First-principles data

compound	symmetry	case	method	mean distance from Si to 4 Si neighbours (for the defect's Si) [Å]
4H-carborundum	P6_3mc	Va_C-Si_C associate, 4H polytype, +2 charge state, C1 symmetry	PBEsol at r2SCAN's lattice	2.185